Computed values

compound & case & theory & remark & result \\
\hline
the aqueous cleavage of the Ge-Si bond of Ge(OH)3-SiH3 (a cluster model of SiGe) by OH⁻ & 3 further explicit waters, etchant at 1 mol/L, associative path & DLPNO-CCSD(T)/CBS//B3LYP-D4 plus ωB97M-V/SMD solvation & this method missed its lab check & product-complex free energy at 25 °C, referenced to the free reactants -25.9 kJ mol⁻¹ \\
hydrogen-covered germanium (110) surface & reaction H(g) + H* → H2(g) (abstraction by a radical) at a surface Ge atom, 1.36 nm² cell & rev-vdW-DF2//r2SCAN+rVV10 & not checked against measurements & reaction energy from separated reactants to separated products -1.71 eV; reaction energy from separated reactants to adsorbed products, before desorption -1.75 eV; energy cost of desorbing the gaseous product from the surface 0.04 eV \\
peroxide-type STH defect (q = +2) in a-InGaZnO (In/Ga/Zn = 1/1/4) & Fermi level at the conduction band minimum, against the perfect film & DD-PBE0 & a learned potential made the glass; not checked against measurements, and a related check on crystals missed & standard deviation over sites at the top of the valence band of the formation energy (charge +2) 0.50 eV \\
the gas-phase silylation NbCl5 + SiH2Cl2 → Nb(SiHCl2)Cl4 + HCl & - & ωB97M-V//ωB97X-D3(BJ) & not checked against measurements & reaction enthalpy ΔH_r (298 K) 82.5 kJ mol⁻¹; ΔG_rxn (100 °C, 1 bar) 86.1 kJ mol⁻¹; ΔG_rxn (200 °C, 1 bar) 87.5 kJ mol⁻¹; ΔG_rxn (300 °C, 1 bar) 88.7 kJ mol⁻¹; ΔG_rxn (400 °C, 1 bar) 89.9 kJ mol⁻¹ \\
vacancy-compensated Sc-doped Pca2₁ Hf0.5Zr0.5O2, Sc on 6.25% of cation sites and vacancies on 1.56% of O sites & (001) film at +1% biaxial strain, one quasi-random Hf15Zr15Sc2O63 cell, single domain, axis 1 the long one and 3 along the polarization as counted from fluorite & r2SCAN+rVV10 & not checked against measurements & piezoelectric modulus d33,f of a laterally clamped film along the surface normal -4.31 pm/V \\
native oxide of tungsten, modeled as amorphous WO3 with 4.1 OH per nm² & bis(ethylcyclopentadienyl)ruthenium adsorbed, 1.46 nm² cell & optB88-vdW//r2SCAN+rVV10 & not checked against measurements; one patch of a glass that a learned potential made & E_ads of the molecule (negative = bound) -1.34 eV \\
SiH2(NHtBu)2 adsorbed on hydroxylated monoclinic HfO2(-111), with 2.3 terminal OH, 2.3 bridging OH and 2.3 H2O per nm² & coverage 0.76 per nm², intact & rev-vdW-DF2//r2SCAN+rVV10 & not checked against measurements & adsorption energy (negative if bound) -1.06 eV \\
(Ga, Nb) co-doped SrTiO3 perovskite (1 Ga and 1 Nb on Ti sites per 4 f.u.) & lowest arrangement found, stress-free, space group P4, pseudocubic axes a ≤ b ≤ c & PBEsol & not checked against measurements; functionals disagree on whether it's polar; the cell is polar, so this may be a frozen ferroelectric's response; omits the quantum motion that keeps real SrTiO3 non-polar; includes local shifts around the defects & ionic polarization P_ion (nominal charges) 4.8 μC/cm² \\